{"formula": "intermetallic Sc2Cu4AlGa5", "sg": "Cmmm", "xc": "r2SCAN meta-GGA", "E_f [eV per atom]": -0.33}
{"formula": "AlFeNi2C (aluminum iron nickel carbide)", "sg": "P4/mmm", "xc": "rev-vdW-DF2", "density of electronic states g(E) within roughly 0.4 eV on either side of the Fermi level [states/eV per atom]": 0.548, "spin polarization around the Fermi energy [%]": 10.07, "maximum local spin moment [Bohr magnetons]": 0.690}
{"formula": "As1 Ir1 Te1", "sg": "P213", "case": "(001) surface plane, 15.4 Å thick", "xc": "HSE06 hybrid DFT", "electron affinity (EA) [eV]": 4.38}
{"formula": "Br1 I1 O2 Y2", "sg": "P4mm", "case": "point defect I_Br^0, supercell size: 48 atoms", "xc": "revM11", "calculated largest energy gap near the Fermi level [eV]": 9.090, "calculated energy separation between the highest filled and lowest empty states [eV]": 9.090}
{"formula": "ordered InP0.25As0.75", "sg": "Pmn21", "case": "(100) surface plane, 10.7 Å thick", "xc": "DFT (PBEsol)", "surface energy γ [J/m2]": 0.61}
{"formula": "intermetallic HfIr2Ga", "sg": "Fmmm", "xc": "DFT (PBEsol)", "density of electronic states g(E) within roughly 0.4 eV on either side of the Fermi level [states/eV per atom]": 0.236, "G_H [GPa]": 95.58, "E_VRH [GPa]": 253.0, "Poisson's ratio (Voigt–Reuss–Hill average)": 0.324, "aggregate compressional wave velocity V_P [km/s]": 4.633, "polycrystalline shear wave velocity [km/s]": 2.366}
{"formula": "intermetallic Ba2Ag4Ga3Al", "sg": "C222", "case": "point defect Cd_Ag (site 1 of 3), substituted fraction x = 1/12", "xc": "r2SCAN meta-GGA", "remark": "doubtful: it includes the strain energy of another functional's geometry", "substitution energy [eV]": -0.23}
{"formula": "YInSe3", "sg": "P21/m", "case": "(100) surface, 7.0 Å film", "xc": "HSE06 hybrid DFT", "calculated bandgap [eV]": 2.79}
{"formula": "Zr2Ni4ZnAl", "sg": "P-3m1", "xc": "DFT-LDA", "density of electronic states g(E) within roughly 0.2 eV on either side of the Fermi level [states/eV per atom]": 0.693}
{"formula": "NbVN2 (niobium vanadium nitride)", "sg": "Imm2", "case": "(100) surface plane, 5.7 Å thick", "xc": "r2SCAN meta-GGA", "remark": "doubtful", "magnetic moment per atom [μ_B/atom]": 0.25}
{"formula": "Y2Sc2GaN5 (yttrium scandium gallium nitride)", "sg": "R3m", "xc": "DD-PBE0", "calculated largest energy gap near the Fermi level [eV]": 1.047, "calculated energy separation between the highest filled and lowest empty states [eV]": 1.047}
{"formula": "As1 Ca1 Cl1 Zn1", "sg": "R-3m", "xc": "r²SCAN+D3(BJ)", "average volume per atom [Å³/atom]": 22.9}